CuAuRb2Te2, slab cut parallel to the (100) plane, film thickness ~8 Å, plane indexed on the ordered lattice, Tl replacing the outermost Rb atoms; HSE; electron affinity (EA): 4.18 eV
Bi2CsF7 (Cmmm), (100) facet, film 10.9 angstroms in thickness; r²SCAN+SOC; electron affinity (EA): 3.68 eV
CsNaTe (P4/nmm), (100) surface, 10.5 Å film; HSE; electron affinity (EA): 1.53 eV
K2CdSnS4 (C2), (100) surface, 10.6 Å film; r²SCAN+D3(BJ); electron affinity (EA): 3.70 eV
Co2TeO3Cl2 (P21/m), sheet, 1 layer; HISS; electron affinity (EA): 4.56 eV
ordered Si0.5Sn0.5 (I213), (110) facet, 10.1 Å film with H-terminated surfaces; MGGAC; electron affinity (EA): 4.33 eV
AgLaF4 (P4/mmm), (101) facet, film 13.2 angstroms in thickness; r²SCAN+D3(BJ); electron affinity (EA): 2.90 eV
AuCsTeSe2 (C2/c), (001) facet, film 7.3 angstroms in thickness; HSE; electron affinity (EA): 2.87 eV
CuPdBiSe3 (P212121), (010) surface, 11.9 Å film; optB88-vdW; electron affinity (EA): 5.08 eV
Ga2AlN3 (Cmc21), (100) facet, film 4.7 angstroms in thickness; HSE06@PBE; electron affinity (EA): 3.67 eV
RhInBr6 (C2), two-dimensional (2D) nanosheet, 1L; sX-LDA; electron affinity (EA): 4.62 eV
Al3RhS6 (R-3), (11-20) facet, film 12.0 angstroms in thickness; GGA-PBEsol; electron affinity (EA): 5.63 eV
cubic BiRb3, (110) facet, film 12.6 angstroms in thickness; GGA-PBEsol; electron affinity (EA): 2.41 eV
PtK2H4 (P42/mnm), (100) facet, film 5.6 angstroms in thickness; LDA; electron affinity (EA): 1.90 eV
Zn3Cd2S4Se (Imm2), (100) facet, film 7.9 angstroms in thickness; HISS; electron affinity (EA): 3.54 eV
Ag3PSe4 (Pmn21), (100) facet, film 3.9 angstroms in thickness; HSE12; electron affinity (EA): 3.62 eV